Within rev-vdW-DF2//r2SCAN+rVV10, tricarbonyl(trimethylenemethane)ruthenium adsorbed on methylated amorphous SiO2 (a model of SiOCH), with 2.8 Si-CH3 and 1.4 OH per nm² (1.45 nm² cell) (remark: not checked against measurements; one patch of a glass that a learned potential made; the slab may have a lower form) is found to have a molecular adsorption energy, E(surface + molecule) − E(surface) − E(molecule) of -0.55 eV.
Within optB88-vdW//r2SCAN+rVV10, tetrakis(ethylmethylamido)hafnium adsorbed on a full inhibitor layer of butanethiol (bound by BuSH → C4H9* + S* + ½ H2; 2.7 per nm²), less one molecule per cell, on bare W(110) slab (1.48 nm² cell) (remark: not checked against measurements) is found to have a molecular adsorption energy, E(surface + molecule) − E(surface) − E(molecule) of -1.41 eV.
HfCl4 adsorbed on amorphous Si₃N₄ bearing 4.3 fluorine atoms and 4.3 NH groups per square nanometer (1.16 nm² cell) was studied in optB88-vdW//r2SCAN+rVV10 (remark: not checked against measurements; one patch of a glass that a learned potential made; the slab has a lower form), where its molecular adsorption energy, E(surface + molecule) − E(surface) − E(molecule) equals -0.99 eV.
HCOOH adsorbed on bare Ru(0001) slab (1.01 nm² cell) was studied in rev-vdW-DF2//r2SCAN+rVV10 (remark: this method missed its lab check on desorption), where its molecular adsorption energy, E(surface + molecule) − E(surface) − E(molecule) equals -0.82 eV.
H2 adsorbed on a full inhibitor layer of (diethylamino)trimethylsilane (bound by SiMe3(NEt2) + H* → SiC3H9* + C4H11N; 2.7 per nm²) on amorphous Al2O3 with 7.2 OH per nm² (1.11 nm² cell) was studied in ωB97M-V//r2SCAN+rVV10 (remark: r2SCAN+rVV10 missed its lab check on layers' densities and losses; one patch of a glass that a learned potential made; the slab has a lower form), where its molecular adsorption energy, E(surface + molecule) − E(surface) − E(molecule) equals -0.07 eV.